Computed values

formula, functional, "d_reactant(Se-S), leaving ligand [Å]", total WMBO to the leaving ligand, "relaxed force constant of the cleaved bond, before cleavage [N/m]", Bader charge of the leaving ligand in the reactant [e], electronic dissociation energy to unrelaxed fragments [kJ mol⁻¹]
gas-phase reaction SeH(SMe) → SeH + SMe, PBE0-D3(BJ), 2.180, 1.02, 236, -0.09, 256